Within HISS, Hf on Si's site near the interface of orthorhombic Hf0.5Zr0.5O2(100) on amorphous SiO2 (1.2 Å into the amorphous SiO2 from interface 2, at a site bonded to 4 O) (remark: one site in one model; its rebonding leaves an atom further out short of a bond; involves a charge at which the stack's own anions bond to each other; the same calculation in HSE06 missed its lab check) is found to have a Fermi energy, from the orthorhombic Hf0.5Zr0.5O2 VBM, at which charge states +2 and 0 are equally stable of 1.66 eV. An N atom (in C12H29N3Ta; bonded to 2 C and Ta; one of 2 alike) of the adsorbed product of the step O-H* + Ta(NtBu)(NEt2)3 → O-Ta(NtBu)(NEt2)2* + HNEt2 on hydroxylated hexagonal La2O3(0001) surface at a coverage of 10.0 OH nm⁻² (θ = 0.83 nm⁻²) was studied in HSE06 ΔSCF on r2SCAN+rVV10 geometries (remark: not checked against measurements; one of several forms of this termination; the surface is metastable, as it has a lower form; the product may have lower forms; a little less sure, as it converged slowly), where its core-level N 1s binding-energy shift relative to N bonded to 2 C and Ta in gaseous Ta(NtBu)(NEt2)3 equals -1.58 eV. A C atom (in C3H5O2; bonded to 2 O and C) of reacted EtCOOH (split into C3H5O2 (on Zr) and H (on O)) on bare, unpassivated (-111) surface of the monoclinic polymorph of ZrO2 (θ = 0.75 nm⁻²) was studied in r2SCAN ΔSCF on r2SCAN+rVV10 geometries (remark: not checked against measurements; other products may be lower; less sure, as electrons probably drifted into a level that the hole pulls down), where its ΔBE C 1s (ref. C bonded to 2 O and C in gas-phase EtCOOH) equals -1.32 eV and its final-state (screening) part of the C 1s shift (relative to C bonded to 2 O and C in gaseous EtCOOH) equals -1.94 eV. Within PBEsol on rescaled r2SCAN geometries, an interstitial Br atom in NTi2 (P42/mnm) (lowest-energy site, Br referenced to gas-phase Br2) (remark: not checked against measurements) is found to have a solution energy without ZPE correction of 3.52 eV and a zero-point-corrected dissolution energy (zero-point term from r²SCAN) of 3.56 eV. Within DFT-LDA, antipolar orthorhombic (Pbca) HfO2 with Ba on 6.25% of the cation sites and Nb on 12.5% of the cation sites (stress-free, one quasi-random Hf26Nb4Ba2O64 cell) (remark: not checked against measurements) is found to have a pseudocubic short-axis length of 4.983 Å, a length of the middle pseudocubic axis of 5.034 Å and a longest pseudocubic lattice parameter of 5.209 Å. substitutional Mn–V_Ru pair diffusion along the Σ3 (111)[1-10] symmetric tilt grain boundary in CsCl-type RuAl was studied in DFT (PBEsol) (remark: not checked against measurements), where its point-defect segregation energy from bulk RuAl (negative if exothermic) equals -0.88 eV. Within DFT (r2SCAN), O_i migration in B2Ta (P6/mmm) (at the energy maximum along the (001) in-plane migration path, O 2-fold coordinated by B) (remark: the real crystal is probably full of vacancies, unlike this ideal one) is found to have a shortest oxygen-boron distance of 1.43 Å, a distance from O to the nearest ideal B lattice site of 1.07 Å and an O jump distance of 1.00 Å. Within PBEsol with spin–orbit coupling + Landauer transport, Ta at the Σ9 (221)[1-10] symmetric tilt grain boundary in fcc Ir (substituting for Ir, 4.51 solute atoms per nm²) (remark: the same calculation in r2SCAN missed its lab check on pure metals' clean boundaries; may not be converged) is found to have a solute-induced increase in specific grain boundary resistance of 0.278 fΩ m², a resistance–area product (RA) of 0.950 fΩ m², a mean probability of electron backscattering at the interface of 64.0 % and a specific Landauer conductance (per unit area) of 0.6738 ×10¹⁵ S/m².